Calculated properties

* Mg3Ca (Pm-3m), with the lattice vectors of Mg3Y: PET-OMat-S (machine-learned potential) lowest optical phonon at the zone centre (negative if imaginary) 156.9 cm⁻¹
* CoNiGa2 (P4/mmm): r²SCAN volume 11.9 Å³/atom
* C49 hafnium disilicide, under biaxial strain of +1.5% in the (010) plane: r²SCAN longest distance from Hf to its first shell of neighbours 2.947 Å, strain normal to the (010) plane -1.186 %
* Zn7S2Se2Te3 (R3m): r²SCAN density 5.198 g/cm³, mean distance to the nearest neighbour 2.451 Å, lattice constant a 4.095 Å, lattice constant c 70.11 Å, mean distance from the Zn site to its 4 nearest neighbours 2.510 Å
* CuPtO3 (R-3): CHGNet 0.3.0 (machine-learned potential) volume 11.0 Å³/atom
* K3BiSe4 (C2/m), on the lattice of Ag3BiSe4: HSE06 calculated band gap 0.00 eV
* SrCaRh4Sn4 (Cmmm): HSE06 density of states within about 0.4 eV of the Fermi level 0.310 states/eV per atom, highest zone-centre vibration of the computed cell 232.6 cm⁻¹, energy of mixing from SrRh2Sn2 and CaRh2Sn2 in the I4/mmm structure 1.459 meV/atom
* LaRhTe (F-43m), on the lattice of ScRhTe: r²SCAN calculated band gap 0.95 eV